Calculated properties

The reaction O-H* + WF6 → O-WF5* + HF (first ligand exchange) on α-quartz SiO2(0001) with 9.7 geminal silanols per nm² (1.44 nm² cell) was studied in r2SCAN+rVV10, where its ZPE correction to the activation energy relative to the adsorbed state equals -0.04 eV, its ZPE correction to the TS energy (relative to separated reactants) equals -0.03 eV, its zero-point energy correction to the adsorption energy before reaction equals 0.01 eV and its ΔE_ZPE of reaction, separated products minus separated reactants equals -0.08 eV.